Computed values

ScPt2Be3 intermetallic (P6/mmm) / r²SCAN / formation energy per atom: -0.8 eV/atom
RbZnScF6 (rubidium zinc scandium fluoride) (P4/nmm) / r²SCAN / formation energy per atom: -3.4 eV/atom